{"formula": "scandium tin telluride (Sc10Sn3Te3)", "sg": "P-62m", "xc": "DFT (r2SCAN)", "DOS at EF [per eV per atom]": 0.52}
{"formula": "titanium molybdenum boride (TiMoB2)", "sg": "Pmc2_1", "xc": "DFT (r2SCAN)", "DOS at EF [per eV per atom]": 0.16}
{"formula": "scandium rhodium germanide (ScRhGe)", "sg": "Pnma", "xc": "DFT (r2SCAN)", "DOS at EF [per eV per atom]": 0.34}
{"formula": "intermetallic Mg2Au3", "sg": "I4/mmm", "xc": "DFT (r2SCAN)", "DOS at EF [per eV per atom]": 0.25}